| compound | symmetry | system | functional | bond distance r_Zr–N (bond with the largest elongation, ε_tensile = 0%) [Å] | bond distance r_Zr–N (bond with the largest elongation, ε_tensile = 1%) [Å] | bond distance r_Zr–N (bond with the largest elongation, ε_tensile = 2.5%) [Å] | bond distance r_Zr–N (bond with the largest elongation, ε_tensile = 5%) [Å] | bond distance r_Zr–N (bond with the largest elongation, ε_tensile = 7.5%) [Å] |
|---|---|---|---|---|---|---|---|---|
| zirconium mononitride (ZrN) | Fm3̄m | relaxed [100] tensile loading at a fixed hydrostatic pressure of 8 GPa, with the pressurized crystal as the stress and strain reference | DFT-r2SCAN | 2.271 | 2.294 | 2.328 | 2.385 | 2.442 |